DFT results

optB88-vdW//r²SCAN+rVV10 gives the reaction MoOCl4 → MoOCl3* + Cl* on OH-terminated monoclinic HfO2(-111) (2.3 terminal and 2.3 bridging OH nm⁻²) (1.31 nm² supercell) (remark: r2SCAN+rVV10 missed its lab check on barriers; a higher saddle may lie on the way; a lower path may exist; other bonds change too) a transition-state energy relative to the separated reactants of -1.88 eV.